| Crystal | Case | Method | Result |
|---|---|---|---|
| Cl-modified Si(100) (8.5 Cl atoms/nm² added to the clean p(2×2) buckled-dimer surface) | recoil ejection of SiCl3 from the surface, recoil group: whole SiCl3, direction: outward normal, surface attachment: 1 Si-Si bond, depth of group's Si below highest atom: 1.35 Å, cell: 1.18 nm², temperature: 0 K | r2SCAN meta-GGA | length of its Si-Si bond to the surface (before the kick) 2.36 Å; mean Si-Cl bond length within the group (before the kick) 2.03 Å; total Bader charge of the group (before the kick) -0.18 e |
| HCl-modified H:Si0.5Ge0.5(100)-(2×1) (1.6 added HCl/nm², originally one H per dimer atom) | recoil ejection of SiH2 from the surface, kick along the outward normal to the group SiH2 as a whole, which has 1 Si-Si and 1 Si-Ge bonds to the surface and whose Si lies 1.87 Å below the highest atom, 1.22 nm² cell at 0 K | r2SCAN meta-GGA | length of its Si-Si bond to the surface (before the kick) 2.34 Å; length of its Si-Ge bond to the surface (before the kick) 2.38 Å; mean Si-H bond length within the group (before the kick) 1.48 Å; total Bader charge of the group (before the kick) 0.13 e |